Within r2SCAN, an O atom (bonded to 2 Ga and 1 Zn at 1.83 to 1.93 Å) in amorphous InGaZnO<sub>4</sub> with a low mass density of 5.53 g cm⁻³ (no defects, quench #1) (remark: such values missed their lab check; a learned potential made the glass) is found to have a ¹⁷O quadrupole coupling C_Q (eQV_zz/h) of 5.57 MHz and an asymmetry parameter η of the electric field gradient tensor of 0.69.
wurtzite ZnO alloyed with Be at 25% of the cation sites (no applied stress, one SQS realization with cell contents Zn<sub>36</sub>Be<sub>12</sub>O<sub>48</sub>) was studied in r2SCAN+rVV10, where its average Bader charge of Zn equals 1.29 e, its average Bader charge of Be equals 1.76 e and its average Bader charge of O equals -1.40 e.
Within LDA, the polar Pca2₁ phase of Hf<sub>0.5</sub>Zr<sub>0.5</sub>O<sub>2</sub> with 3.12 cat.% Be and compensating vacancies on 1.56% of O sites (no applied stress, one SQS realization with cell contents Zr<sub>16</sub>Hf<sub>15</sub>BeO<sub>63</sub>) (remark: not checked against measurements) is found to have an a-axis lattice constant of 5.191 Å, a unit-cell dimension along the b axis of 4.995 Å and a c-axis length of 5.031 Å.
Within r2SCAN, O on N's site in a stack of amorphous ZrO2 between TiN(001) electrodes (in the electrode's outer plane at interface 1, at a site bonded to 5 Ti, 8.6×10¹³ per cm²) (remark: one site in one model; not checked against measurements) is found to have a formation energy at the metal gate Fermi level, chemical potentials from O<sub>2</sub> and N<sub>2</sub> molecules of -2.21 eV.
Within PBEsol on HSE06 geometries, interstitial C complexed with interstitial C in 4H-SiC (P6<sub>3</sub>mc) (4H polytype, charge +1, spin 1/2, about Cs symmetry, nucleus: C with 4 Si at 1.80 to 1.90 Å, 2.8 Å from the atom with the most spin, mean of 2 alike) is found to have a ¹³C Fermi contact term a of 15.6 MHz, a b(¹³C) (where A∥ = a + 2b) of 6.54 MHz and a spin density integrated over the atom's Voronoi cell of 0.060 electrons.
Within DD-PBE0 on r2SCAN geometries, molybdenum interstitial in amorphous HfSiO<sub>4</sub> (charge state +4, E<sub>F</sub> at midgap, averaged over the lowest-energy site of each cell) (remark: not checked against measurements; a learned potential made the glass) is found to have a solution energy referenced to the isolated Mo atom of -2.74 eV.
the reaction Ni(dmap)2* → Ni(CH3N(CH3)CH2C(CH3)O)(dmap)* + H* on Si-terminated NiSi2(111) (dmap: 1-dimethylamino-2-propoxide) was studied in harmonic transition-state theory on r2SCAN+rVV10//rev-vdW-DF2 (remark: the same calculation in rev-vdW-DF2 missed its lab check on barriers; only an estimate, as no saddle converged), where its log10(k<sub>1</sub>/s⁻¹), forward step, T = 200 °C equals 11.4, its log10(k<sub>1</sub>/s⁻¹), forward step, T = 300 °C equals 11.9, its log10(k<sub>1</sub>/s⁻¹), forward step, T = 400 °C equals 12.3, its log₁₀(k_−1/s⁻¹), reverse step, per site with θ = 1 for each reacting adsorbate, T = 300 °C equals -3.4 and its log10 of the reaction probability per incident gas molecule at 300 °C equals 0.0.
an unsupported 16-cation-layer HfO<sub>2</sub> (110) slab cleaved from the monoclinic P21/c phase (no adsorbates) was studied in r2SCAN+rVV10 (remark: this method missed its lab check), where its percentage change from bulk in the separation of cation layers 7 and 8 (labelled from the surface inwards, mean of upper and lower faces) equals -0.2 % and its percentage change from bulk in the separation of cation layers 8 and 9 (labelled from the surface inwards, mean of upper and lower faces) equals 0.1 %.